First-principles data

When C<sub>3</sub>H<sub>6</sub>Br<sub>2</sub>Cu<sub>2</sub>N<sub>6</sub> [P2<sub>1</sub>/m, monoclinic] is calculated with r2SCAN+rVV10 (remark: elastically unstable), the elastic tensor component C<sub>11</sub> is 28.6 GPa, the elastic tensor component C<sub>12</sub> is 12.5 GPa, the elastic tensor component C<sub>13</sub> is 16.5 GPa, the elastic tensor component C<sub>22</sub> is 70.5 GPa, the elastic tensor component C<sub>23</sub> is 22.9 GPa and the elastic tensor component C<sub>33</sub> is 26.8 GPa.